DFT results

a-InGaZnO₄ cooled at a rate of 3 × 10¹² K/s, O atom (bonded to 2 In, 1 Ga and 1 Zn; 3.52 Å from the defect) at interstitial H (charge -1; as H on metal; nearest metals In at 1.9 Å, In at 2.0 Å, Ga at 2.7 Å, Ga at 2.8 Å and Zn at 3.0 Å) | LAK on r2SCAN geometries (remark: such values missed their lab check; a learned potential made the glass; usually not the lowest form at this charge) | C_Q (e²qQ/h) of ¹⁷O: -1.63 MHz